Compound; Space group; Functional; Field gradient Vzz (Zn) [×10²¹ V/m²]; Field gradient's asymmetry (Zn); Quadrupole coupling size (Zn) [MHz]; Highest NQR line (Zn) [MHz]
Ag2ZnAl3; P4/mmm; r2SCAN; -0.89; 0.00; 2.62; 0.787